Simulation summary

crystal; case; method; length of the newly formed H–N bond in the product [Å]; length of the newly formed W–N bond in the product [Å]
β-Si3N4(0001) surface with 6.0 NH2/nm² and 6.0 NH/nm²; reaction N-H* + W(NtBu)2(NMe2)2 → N-W(NtBu)(NHtBu)(NMe2)2* (addition across a double bond), periodic cell with a 1.50 nm² cross section; r2SCAN+rVV10; 1.01; 2.06